Simulation summary

## amorphous SiO2 with 1.4 free OH per nm², etch step (*O)3Si(OH) + HF(g) → (*O)2SiF(OH) + *OH (HF breaking the Si-O back bond, with a neighbouring group of the surface as the proton's relay), at the Si that starts bonded to O at 1.62, O at 1.64, O at 1.64 and O at 1.66 Å, whose 1.64 Å bond breaks, 1.45 nm² cell
HSE06-D3(BJ)//r2SCAN+rVV10 with a ωB97M-V cluster correction results
remark: not checked against measurements; one patch of a glass that a learned potential made; one site of one small amorphous model; the surface is metastable, as it has a lower form
adsorption energy before reaction (negative if bound): -0.57 eV

## substrate-free ZrO₂ film with a thickness of 6 cation layers, cut parallel to the (001) plane of the polar Pca21 crystal, polar axis [001], 1 HCl added to each side of the 27 Å² surface cell, positive and negative refer to the as-cut polarization
LDA on r2SCAN+rVV10 geometries results
remark: not checked against measurements; the film left that phase as it relaxed, and what it became depends on the search
excess energy per surface area (mean of both faces, relative to the crystal and free HCl at 0 K): 0.266 J/m²
energy relative to the bulk monoclinic (P21/c) phase and free HCl at 0 K: 114.0 meV per cation

## W (tungsten) (space group Pm3̄n, No. 223), A15 structure, (001)[110] shear, all other stress components relaxed
r2SCAN results
remark: the structure may change to another form before the highest stress; past the first instability in r2SCAN
true shear stress (at 45.5% shear strain): 22.1 GPa

## HfO₂(1̄11) (monoclinic, hydroxylated, terminal OH 2.3/nm², bridging OH 2.3/nm²), band of the symmetric Mo-F stretch of F bonded to Mo (one mode per cell) at the reacting site after the step O-MoF5* + H2O → O-MoF4(OH)* + HF (earlier: MoF6 binds at O-H and loses F as HF), cell area 1.3 nm²
r2SCAN+rVV10 results
remark: such values missed their lab check in r2SCAN+rVV10; other bonds also changed, which the equation doesn't show; the product may have lower forms
harmonic wavenumber: 678 cm-1
harmonic wavenumber with D in place of H: 679 cm-1

## gas-phase Hhfac-elimination reaction Ir(hfac)(CO)₂ + CH₃OH → Ir(CH₃O)(CO)₂ + Hhfac, Hhfac: hexafluoroacetylacetone (enol), hfac: hexafluoroacetylacetonate
collision-limit rate theory on ωB97M-V//ωB97X-D3(BJ) results
remark: this method missed its lab check on rates; no saddle was found, and the real rate may be far lower
log10 of an upper bound on the rate constant in cm³ molecule⁻¹ s⁻¹ (100 °C, high-pressure limit): -28.9
log10 of an upper bound on the rate constant in cm³ molecule⁻¹ s⁻¹ (200 °C, high-pressure limit): -24.3
log10 of an upper bound on the rate constant in cm³ molecule⁻¹ s⁻¹ (300 °C, high-pressure limit): -21.3
log10 of an upper bound on the rate constant in cm³ molecule⁻¹ s⁻¹ (400 °C, high-pressure limit): -19.2

## H at the Σ19 (331) symmetric tilt grain boundary about [11̄0] in fcc Cu, interstitial, 3.59 solute atoms/nm²
LAK + Landauer transport results
remark: the same calculation in r2SCAN missed its lab check on pure metals' clean boundaries; may not be converged
specific resistance added to the clean boundary's: 0.098 fΩ m²
specific resistance: 0.362 fΩ m²
mean electron reflection probability: 29.5 %
Landauer conductance per area: 0.8149 ×10¹⁵ S/m²

## Ge (germanium), substitutional N paired with substitutional N (N_Ge–N_Ge), charge state 0, D3d symmetry, experimental lattice parameters
PBEsol results
remark: the cell may be too small
mean distance from N to 3 Ge neighbours (for the other of the defect's two N, 64-site cell, one k-point): 1.934 Å
mean distance from N to 3 Ge neighbours (for one of the defect's two N, 64-site cell, one k-point): 1.934 Å

## α-Al2O3 (space group R-3c), Ca on Al's site next to interstitial Cu, charge +1, spin 1/2, about C1 symmetry, nucleus: O with 4 Al at 1.93 to 2.10 Å and 1 Cu at 2.02 Å, 2.02 Å from the atom with the most spin
HSE06 results
principal ¹⁷O hyperfine value (smallest in size): -5.85 MHz
principal ¹⁷O hyperfine value (middle in size): -5.98 MHz
principal ¹⁷O hyperfine value (largest in size): -25.8 MHz
core-polarization part of the isotropic ¹⁷O hyperfine coupling: 4.60 MHz

## otherwise H-covered diamond(110), reaction H(g) + F* → HF(g) (abstraction by a radical) at a surface C atom, a neighbouring C bears H, 1.07 nm² cell
ωB97M-V//r2SCAN+rVV10 results
remark: not checked against measurements
adsorption energy before reaction (negative if bound): 0.02 eV
reaction energy (from the separated reactants to the separated products): -1.02 eV
reaction energy (from the separated reactants to the adsorbed products, before desorption): -1.07 eV
desorption energy of the gaseous product: 0.05 eV

## amorphous InGaZnO₄ surface at a coverage of 6.9 OH per nm², surface In atom (bonded to 5 O, and to O of the adsorbate; 1.2 Å below the adsorbate-free surface's top heavy atom) beside the adsorbed product of the step O-Sn(OMe)3* + H2O → O-Sn(OH)(OMe)2* + MeOH (earlier: Sn(OMe)4 monomer binds at O-H and loses OMe as MeOH), θ = 0.86 nm⁻²
HSE06 ΔSCF on r2SCAN+rVV10 geometries results
remark: its lab check passed, but had no case like this; one small patch, and a learned potential made the glass; the surface is metastable, as it has a lower form; its calibration, in a metal, may not carry over; the product may have lower forms
core-level In 3d5/2 binding energy (from the vacuum level of the adsorbate-free surface, calibrated to one measured line): 449.61 eV

## amorphous indium gallium zinc oxide with an atomic ratio of In:Ga:Zn = 1:3:2, Ga atom (bonded to 5 O at 1.85 to 1.98 Å), pristine, quenched model 8
HSE06 on r2SCAN geometries results
remark: such values missed their lab check; a learned potential made the glass
quadrupole coupling C_Q of ⁷¹Ga: 6.9 MHz

## fluorinated wurtzite ZnO(10-10), with 11.9 F per nm², F atom (in F5Mo; bonded to Mo, and to Zn of the surface; F-Mo 2.09 Å, F-surface Zn 1.91 Å) of reacted MoF6 (split into F5MoO (with O from the slab, on Zn) and F (on Zn)), coverage 0.75 per nm²
r2SCAN+rVV10 results
remark: the surface is metastable, as it has a lower form; other products may be lower
height above the adsorbate-free surface's top heavy atom: 0.9 Å

## a-HfO₂-coated MoS₂ monolayer, O atom (bonded to 1 H at 0.97 Å and 2 Hf at 2.10 to 2.19 Å; bonded to the added H; 1.0 Å into the amorphous HfO2 from the interface) at Cl on S's site with added H (charge +2; 0.6 Å into the monolayer MoS2 from the interface) in a stack
r2SCAN ΔSCF on HSE06+D3(BJ) geometries results
remark: atoms' shifts narrowly missed their lab check; one small model of the interface
core-level O 1s binding-energy shift (relative to the mean line inside the amorphous HfO2 without the defect): 1.67 eV

## defect complex of an oxygen vacancy and an added hydrogen atom near the a-HfO₂/a-Al₂O₃ heterointerface, 1.9 angstroms inside the Al₂O₃ (amorphous) from interface 1
r2SCAN results
remark: one site in one model; the passivant doesn't stay bonded at the defect; the same calculation in HSE06 missed its lab check
transition level above valence band of amorphous HfO2 (+3/+1): 2.11 eV

## step CH₃CH(CH₃)OH* → CH₃CH(CH₂)OH* + H* on hfac-precovered Rh(111) (1.3 hfac/nm²), 1.57 nm² cell, hfac: hexafluoroacetylacetonate
rev-vdW-DF2 results
remark: this method missed its lab check on clean surfaces' barriers; the clean surface's cell may differ in width
energy of the transition state less that on the clean surface, both relative to the gas: -0.60 eV

## the reaction Ir(C2H4)2Cp(g) + 9/8 NH3(g) → Ir(s) + 7/8 CpH(g) + 7/4 C2H4(g) + 9/8 HCN(g) + 3/2 H2(g)
RPBE//rev-vdW-DF2 results
remark: this method missed its lab check, putting depositions too far uphill
electronic reaction energy: 1.85 eV
reaction free energy with each gas at 1 bar (200 °C): -0.84 eV
reaction free energy with each gas at 1 bar (300 °C): -1.30 eV
reaction free energy with each gas at 1 bar (400 °C): -1.76 eV